K<sub>3</sub>Cu<sub>3</sub>As<sub>2</sub> (R-3m, #166) by HSE -> volume 25.4 Å³/atom
BaTaO<sub>3</sub> (3 1 0) surface (Pm-3m, #221) by r²SCAN -> surface energy 1.25 J/m2